First-principles data

At the PBEsol level, SnGeSeS3 (P1) (-1.5% uniaxial deformation along [001], cell otherwise fixed) shows a calculated E_g (direct) of 1.674 eV. At the MACE-MPA-0 (machine-learned potential) level, ordered MnAs0.25P0.75 (P-6m2) (remark: doubtful: it relaxed to a cell whose proportions differ from the given one's by over 8%) shows a lowest optical-branch frequency at the BZ center (negative for an imaginary mode) of 117.8 1/cm. According to PBE+SOC, NbWGe2Si2 (Cm) ((001)-plane biaxial strain: -2%) has a density of electronic states g(E) within roughly 0.2 eV on either side of the Fermi level of 0.281 states/eV per atom. According to PBE, Pt2PbSi (Pmc21) has a density of electronic states g(E) within roughly 0.2 eV on either side of the Fermi level of 0.432 states/eV per atom. According to PBEsol, SnHfSiO6 (P2) (+1% [010] uniaxial strain) has a maximum distance from Si to its first-shell neighbors of 1.626 Å and a mean transverse normal strain of -0.453 %. According to MACE-MPA-0+D3(BJ) (machine-learned potential), Lu2In2AlGaN6 (Pm) (remark: without LO-TO splitting) has a highest-frequency Γ mode without LO–TO splitting of 645 1/cm. According to PBE, SrLaCu10 (P6/mmm) has a density of electronic states g(E) within roughly 0.4 eV on either side of the Fermi level of 0.495 states/eV per atom. At the HSE06@PBE level, a sheet of Ga4SeS3 (-1.6% uniaxial strain in its plane, at right angles to a shortest lattice vector) shows a calculated VBM–CBM gap of 3.22 eV. At the PBE level, Ga3PAs2 (P3m1) (sheared by +1.5% between the [0001] and [1-100] axes) shows a m_h* (harmonic average over directions) of 0.089 m₀, a strain energy per atom of 0.620 meV atom⁻¹ and a shear stress of 0.579 GPa. At the HSE06@PBE level, RbCa4AsO3 (P-6m2) (-0.8% [0001] uniaxial strain) shows a calculated E_g (direct) of 2.396 eV. According to PET-OMat-S (machine-learned potential), GaAl2P3 (P-3m1) has an average volume per atom of 16.6 Å³ per atom. According to PBE+U, Sr4VMn2O10 (I4/mmm) has a formation energy of -2.73 eV/atom.